MoSeS, sheet; rSCAN (remark: doubtful: it includes the strain energy of another functional's geometry); mixing enthalpy ΔH_mix with respect to MoS2 and MoSe2 in the same 2D structure -1.796 meV per atom